Computed values

| Crystal | Space group | Functional | Shear modulus [GPa] | Young's modulus [GPa] |
|---|---|---|---|---|
| BaCaSn<sub>2</sub> | Cmcm | DFT-r2SCAN | 23 | 57 |
| ScIr<sub>2</sub>O<sub>6</sub> | P-31m | DFT-r2SCAN | 51 | 141 |
| Zr<sub>3</sub>GeTe<sub>3</sub> | I4<sub>1</sub>32 | r²SCAN+rVV10 | 46 | 114 |
| arsenopyrite-type RuSbTe | - | r²SCAN+rVV10 | 83 | 203 |